low-density amorphous structure of InGaZnO4 at 5.24 grams per cubic centimetre, O atom (bonded to 2 In and 2 Zn; 3.34 Å from the defect) at interstitial H (charge -1; as a hydroxyl; nearest metals Ga at 2.4 Å, Zn at 2.8 Å, In at 2.9 Å, Ga at 3.0 Å and Ga at 3.2 Å) by LAK on r2SCAN geometries (remark: such values missed their lab check; a learned potential made the glass; it may ionize in a larger cell; metals trap two of the electrons, and in HSE06 such forms are almost never as stable as charge +1; includes a lasting rearrangement of the glass) → NQCC C_Q for ¹⁷O 2.34 MHz